Calculated properties

## a-SiCN:H with 39 at.% H (modeled as Si<sub>36</sub>N<sub>22</sub>C<sub>28</sub>H<sub>54</sub>), one CO molecule, energetically preferred site in one glass model, centered 2.96 Å from the nearest atom of the unperturbed network, closest approach C–H at 2.66 Å, guest at rest
r2SCAN+rVV10 results
remark: the glass is a bond-switching model; for the intact gas, which may also react with the glass
Bader charge of the molecule: -0.02 e
bond length in the molecule: 1.138 Å
largest displacement of an atom of the glass: 0.25 Å
strain energy of the glass: 0.01 eV